DFT results

amorphous InGaZnO4 quenched at 3 K/ps, Ga atom (bonded to 4 O; 2.79 Å from the defect) at interstitial H (charge -1; as a hydroxyl; nearest metals Ga at 2.4 Å, Ga at 2.5 Å, Zn at 2.5 Å, Ga at 2.8 Å and In at 2.8 Å) by LAK on r2SCAN geometries (remark: such values missed their lab check; a learned potential made the glass; the structure isn't a minimum in HSE06; metals trap two of the electrons, and in HSE06 such forms are almost never as stable as charge +1; includes a lasting rearrangement of the glass) => C_Q (e²qQ/h) of ⁷¹Ga -18.8 MHz